Simulation summary

We ran PBE0 on HfO2 in Pnma and found that its high-frequency dielectric constant ε∞ is 3.59, its frequency of the lowest Γ-point optical mode is 22 cm-1 and its highest zone-centre phonon wavenumber with the longitudinal-optical (LO) correction is 778 cm-1. Measurements on HfO2 (phase not stated) find an electronic permittivity of 4 (refractive index squared). When CuSi2P3 in P31 is calculated with r2SCAN+rVV10, without spin-orbit coupling, averaged at 300 K, over all directions, the ⟨mh*⟩ is 0.42 m_0. When Nb4TaNi4Sb3O24 in P1, no. 1 is calculated with r2SCAN+U, the ΔEf is -2.27 eV per atom. We ran DFT-r2SCAN on the (110) surface plane of BeTc4MoSi2 in I4/mcm, no. 140 and found that its work function φ is 4.64 eV.